| compound | symmetry | case | theory | remark | result |
|---|---|---|---|---|---|
| cubic Ag₇Sn | Fm3̄m | substitutional germanium on the tin site (Ge_Sn), 1 of 4 replaced | r2SCAN+SOC | doubtful | density of states within about 0.4 eV of the Fermi level 0.282 states/eV per atom |
| Ba2Pd3Ga4Sn | C222 | neutral Ga vacancy (site 1 of 3), 30-atom cell | DFT-r2SCAN | - | density of states within about 0.4 eV of the Fermi level 0.487 states/eV per atom |
| cubic Mg₄Bi₃ | I4̄3d | - | HSE12s+SOC | - | density of states within about 0.4 eV of the Fermi level 0.373 states/eV per atom |
| trigonal PtPd₃Te₈ | P3̄m1 | substitutional sulfur on the tellurium site (S_Te) (site 4 of 4), doped with 12.5% sulfur | DFT-r2SCAN | - | density of states within about 0.4 eV of the Fermi level 0.433 states/eV per atom |
| tetragonal Pt₃NiAl₄ | P4/mmm | substitutional copper on the platinum site (Cu_Pt) (14-fold site), 1 of 12 replaced | DFT-PBEsol | - | density of states within about 0.4 eV of the Fermi level 0.352 states/eV per atom |
| monoclinic Nb₉SeS₈ | Cc | intermediate defect pair | DFT-HSE06 | - | density of states within about 0.4 eV of the Fermi level 0.518 states/eV per atom |
| tetragonal LaScPd₆ | P4/mmm | neutral scandium antisite on the palladium site (Sc_Pd) (next to 8 Pd and 4 Sc), simulation box of 32 atoms | DFT-HSE06 | - | density of states within about 0.4 eV of the Fermi level 0.175 states/eV per atom |
| orthorhombic ZrNiInSe₃ | Cmcm | - | DFT-r2SCAN | - | density of states within about 0.4 eV of the Fermi level 0.544 states/eV per atom |
| hexagonal Co₆BGe₂ | P6̄2m | substitutional zinc on the germanium site (Zn_Ge), 1 of 6 replaced | DFT-PBEsol | - | density of states within about 0.4 eV of the Fermi level 1.173 states/eV per atom; spin polarisation near the Fermi level -49.05 %; net spin moment of the cell 15.91 μB; largest spin moment on one atom 1.107 μB |
| orthorhombic Nb₂NiSi₂ | Immm | neutral niobium-site vacancy (V_Nb), simulation box of 35 atoms | r2SCAN+rVV10 | - | density of states within about 0.4 eV of the Fermi level 0.394 states/eV per atom |
| B2 IrAl | - | - | vdW-DF-cx | doubtful: the average over energy may be far from the value at the Fermi level itself, and can even change the other way | density of states within about 0.4 eV of the Fermi level 0.375 states/eV per atom |
| monoclinic BaAu₁₁Zn | C2/m | substitutional indium on the gold site (In_Au) (next to 8 Au and 2 Zn), doped with 4.55% indium | BLYP | - | density of states within about 0.4 eV of the Fermi level 0.284 states/eV per atom |
| rhombohedral Ta₂Nb₂TiC₅ | R3m | neutral tantalum antisite on the niobium site (Ta_Nb) (site 1 of 2), simulation box of 40 atoms | DFT-r2SCAN | - | density of states within about 0.4 eV of the Fermi level 0.313 states/eV per atom |
| Ti6PtIn | Pm-3 | neutral O interstitial, 32-atom cell | r2SCAN+D3(BJ)-ATM | - | density of states within about 0.4 eV of the Fermi level 1.027 states/eV per atom |
| trigonal Pt₅S₅Se₃Te₂ | P3m1 | substitutional bismuth on the selenium site (Bi_Se) (site 1 of 3), 1 of 9 replaced | MS-PBEl | - | density of states within about 0.4 eV of the Fermi level 0.288 states/eV per atom |
| cubic Pd₃Sb₂S₂ | I2₁3 | neutral boron at an interstitial site (Bᵢ), simulation box of 28 atoms | HISS | doubtful: the cells may differ in a second way, such as a distortion that only some of them made, so their differences needn't come from the stated change | density of states within about 0.4 eV of the Fermi level 0.249 states/eV per atom |
| orthorhombic Nb₂C | Pnma | substitutional manganese on the niobium site (Mn_Nb) (site 2 of 2), 1 of 16 replaced | DFT-PBEsol | - | density of states within about 0.4 eV of the Fermi level 0.471 states/eV per atom; spin polarisation near the Fermi level -0.23 %; net spin moment of the cell 0.948 μB; largest spin moment on one atom 1.164 μB |
| hexagonal TiFeSi | P6̄2m | - | BEEF-vdW | - | density of states within about 0.4 eV of the Fermi level 0.647 states/eV per atom; spin polarisation near the Fermi level 33.76 %; largest spin moment on one atom 0.993 μB |
| orthorhombic ordered Hf₀.₇₅Ti₀.₂₅Bi | Pmmn | - | SCAN+rVV10 | - | density of states within about 0.4 eV of the Fermi level 0.755 states/eV per atom |
| monoclinic Sr₃Rh₇Cu₂ | C2/m | neutral copper-site vacancy (V_Cu), simulation box of 36 atoms | DFT-HSE06 | - | density of states within about 0.4 eV of the Fermi level 0.638 states/eV per atom |
| tetragonal HfZrNb₂Sn₂ | I4mm | substitutional antimony on the tin site (Sb_Sn) (next to 4 Hf, 4 Nb and 1 Zr), 1 of 10 replaced | DFT-HSE06 | - | density of states within about 0.4 eV of the Fermi level 0.386 states/eV per atom |
| perovskite Ti₃AlC | - | - | WC | - | density of states within about 0.4 eV of the Fermi level 0.692 states/eV per atom |
| monoclinic Pt₇PdGe₃Si₅ | Pm | neutral silicon-site vacancy (V_Si) (site 3 of 5), simulation box of 32 atoms | DFT-r2SCAN | - | density of states within about 0.4 eV of the Fermi level 0.226 states/eV per atom |
| tetragonal SnSi₄CGe₄ | I4̄m2 | neutral silicon-site vacancy (V_Si) (next to 4 Ge), simulation box of 50 atoms | DFT-PBEsol | - | density of states within about 0.4 eV of the Fermi level 0.162 states/eV per atom |
| monoclinic Mg₈In₃ | C2/m | - | mBEEF | - | density of states within about 0.4 eV of the Fermi level 0.399 states/eV per atom |
| monoclinic Pt₂SSe₂Te | Cm | - | optB88-vdW | - | density of states within about 0.4 eV of the Fermi level 0.230 states/eV per atom |
| orthorhombic AgCu₄Al₃ | Pmma | neutral silver antisite on the aluminum site (Ag_Al) (site 1 of 3), simulation box of 32 atoms | DFT (LDA) | - | density of states within about 0.4 eV of the Fermi level 0.236 states/eV per atom |
| Cs2Mo3As3 | P-6m2 | - | vdW-DF | - | density of states within about 0.4 eV of the Fermi level 0.562 states/eV per atom |
| monoclinic Ti₅InBi₂ | C2/c | neutral bismuth-site vacancy (V_Bi), simulation box of 32 atoms | r2SCAN+SOC | - | density of states within about 0.4 eV of the Fermi level 0.981 states/eV per atom |
| tetragonal AgCu₂I₄ | P4̄2m | neutral copper-site vacancy (V_Cu), simulation box of 28 atoms | vdW-DF | - | density of states within about 0.4 eV of the Fermi level 0.909 states/eV per atom |
| tetragonal Y₂Pd₄Ga₃Ge | P4̄m2 | neutral palladium-site vacancy (V_Pd) (site 3 of 3), simulation box of 30 atoms | DFT-PBEsol | - | density of states within about 0.4 eV of the Fermi level 0.521 states/eV per atom |
| monoclinic Ru₃Pt₄NiAl₄ | Cm | substitutional lead on the platinum site (Pb_Pt) (next to 3 Al and 5 Ru), 1 of 12 replaced | HSEsol | - | density of states within about 0.4 eV of the Fermi level 0.474 states/eV per atom |